Simulation summary

Formula	Space group	System	Functional	Remark	Net spin moment of the cell [μB]	Largest spin moment on one atom [μB]
Sr3CaHf4O12	Pm, #6	Lu at the Hf position (site 2 of 2), 1/8 substitution	optB86b-vdW	doubtful: the moment doesn't fit the electron count, so bands are partly filled on this k-mesh	0.884	0.097
ilmenite magnesium titanium trioxide	-	Bi at the Mg position, 1/8 substitution	r2SCAN meta-GGA	-	1	0.409